- OZn in F-43m: PBEsol on HSE06 bands with spin–orbit coupling one-third of the trace of the electron mobility tensor at 300 K 311.3 cm² V⁻¹ s⁻¹ [lab value: OZn (wurtzite, P63mc): electron mobility 200 cm²/(V s) (bulk)]
- MgZnSSe in Pmm2, +1.6% biaxial strain in the (010) plane: PBEsol on HSE06 bands with spin–orbit coupling one-third of the trace of the electron mobility tensor at 300 K 328.4 cm² V⁻¹ s⁻¹, mean μ_e in the strained plane at 300 K 344.5 cm² V⁻¹ s⁻¹, electron drift mobility at 300 K, perpendicular to the strain plane 296.3 cm² V⁻¹ s⁻¹, direction-averaged hole drift mobility at 300 K 36.99 cm² V⁻¹ s⁻¹, hole mobility at 300 K averaged over directions in the strained plane 18.35 cm² V⁻¹ s⁻¹, μ_p normal to the strained plane at 300 K 74.27 cm² V⁻¹ s⁻¹
- 2H-AlN, biaxial ε_∥ = +1.5%, (0001) plane: PBEsol on HSE06 bands with spin–orbit coupling one-third of the trace of the electron mobility tensor at 300 K 735.4 cm² V⁻¹ s⁻¹, mean μ_e in the strained plane at 300 K 876.4 cm² V⁻¹ s⁻¹, electron drift mobility at 300 K, perpendicular to the strain plane 453.4 cm² V⁻¹ s⁻¹, direction-averaged hole drift mobility at 300 K 80.50 cm² V⁻¹ s⁻¹, hole mobility at 300 K averaged over directions in the strained plane 37.17 cm² V⁻¹ s⁻¹, μ_p normal to the strained plane at 300 K 167.2 cm² V⁻¹ s⁻¹ [lab value: unstrained AlN (P63mc): electron mobility 426 cm²/(V s), hole mobility 14 cm²/(V s) (298 K)]
- B2AsSb in R3m: PBEsol on HSE06 bands with spin–orbit coupling one-third of the trace of the electron mobility tensor at 300 K 684.4 cm² V⁻¹ s⁻¹, basal-plane component of the electron mobility tensor at 300 K 688.5 cm² V⁻¹ s⁻¹, c-axis component of the electron mobility tensor at 300 K 676.0 cm² V⁻¹ s⁻¹, μ_n (∥ stress, 300 K) 676.0 cm² V⁻¹ s⁻¹, μ_n (⊥ stress, avg., 300 K) 688.5 cm² V⁻¹ s⁻¹, direction-averaged hole drift mobility at 300 K 3139 cm² V⁻¹ s⁻¹